Calculated properties

Calculations on triclinic intermetallic Ni2Pd4Cu3In3(02-1) surface (space group P-1, No. 2) (without spin polarization) with DFT (r2SCAN) yield a surface formation energy of 1.28 J m-2.

With DFT (r2SCAN), we obtain for the (021) surface plane of orthorhombic Pd4Si (palladium silicide) (space group Cmmm, No. 65) a surface formation energy of 1.54 J m-2.